formula  symmetry  system  method  La solution energy E_sol [eV]  ΔH_sol(La) at saturation [eV]  volume change per La solute atom [Å^3]
rhombohedral ordered Hf₀.₂₅Zr₀.₇₅N  R-3m, no. 166  isolated La impurity  r2SCAN  -0.83  1.11  10.7
monoclinic C₅Zr₆  C2/m, no. 12  isolated La impurity  r2SCAN  2.70  2.70  10.8
tetragonal N₅Ti₈  P-4m2, no. 115  isolated La impurity  PBEsol  2.91  2.91  12.3
Ti2TaC3  Pnma  dilute La solute  r2SCAN  4.33  4.91  16.9